According to HSE06, a native Al interstitial (Al_i) in alpha-alumina (charge -2, spin 1/2, about C3 symmetry, nucleus: Al with 3 O at 1.89 Å, part of the defect and with the most spin) (remark: the state is in doubt; the isotropic part lacks core polarization) has a smallest-magnitude principal component of A(²⁷Al) of 387 MHz, an intermediate-magnitude principal value of the ²⁷Al hyperfine tensor of 387 MHz and a principal ²⁷Al hyperfine coupling of largest magnitude of 533 MHz.